rVV10 predicts that P8SeS3 in Cm has a formation energy of -0.06 eV per atom.